{"compound": "wurtzite AlN", "space_group": "P63mc", "system": "Ge on Al's site next to Hf on Al's site, in its lowest form at each charge", "method": "DD-r2SCAN", "remark": "not checked against measurements", "min eig(Pij), elastic dipole tensor, q = -2, EF − E_VBM = 0 (positive for expansion) [eV]": 13.4, "elastic dipole P_mid (intermediate eigenvalue, positive for outward expansion of the crystal), charge -2, EF = VBM [eV]": 29.4, "largest eigenvalue of the defect force-dipole tensor at charge -2, with the Fermi level at the valence band edge (positive when the defect expands the lattice) [eV]": 32.0}
{"compound": "MgO", "space_group": "Fm-3m", "system": "B on Mg's site, charge 0, C3v symmetry, local vibrational mode: the highest of 2", "method": "HSE06 at r2SCAN's lattice", "remark": "its lab check passed, but had no case like this", "mode frequency (harmonic) [1/cm]": 785}
{"compound": "ordered Hf0.5Zr0.5O2", "space_group": "#7", "system": "Mg_Hf-Y_Zr associate, atomically ordered alloy, global-minimum geometry for each charge state q", "method": "r²SCAN", "remark": "not checked against measurements", "V_rel (q = -1, EF = VBM) [Å3]": 7.2, "Ω_rel for q = -1 with EF at the conduction-band minimum [Å3]": 5.2, "rate of change of the formation energy with equibiaxial tensile strain in (001), charge -1, Fermi level at the top of the valence band [meV/%]": -125, "rate of change of formation energy with axial tensile strain, stress applied along [100] only, charge -1, electron chemical potential at the valence band maximum [meV/%]": 14}
{"compound": "bulk ZnSe (F-43m) in which Cl substitutes for 6.25% of the Se (N_Cl = 1.4×10²¹ cm⁻³)", "system": "regularly spaced neutral dopants, constrained to the pristine r2SCAN cell", "method": "r²SCAN", "remark": "not checked against measurements", "(EF − E_CBM)_SOC − (EF − E_CBM)_noSOC for the rigid-band pristine host with the same number of electrons [eV]": 0.000}